Computed values

[r2SCAN+rVV10] bare 4H-SiC(11-20), Cl atom (in ClH2Si; bonded to Si, and to Si of the surface) of reacted SiH2Cl2 (split into ClH2Si (on C and Si) and Cl (on Si)), coverage 0.93 per nm² (remark: other products may be lower): d_Cl-Si = 2.15 Å, adsorbate–substrate bond distance d(Cl–Si) = 2.36 Å, vertical offset Δz from the highest non-H atom of the pre-adsorption surface = 1.9 Å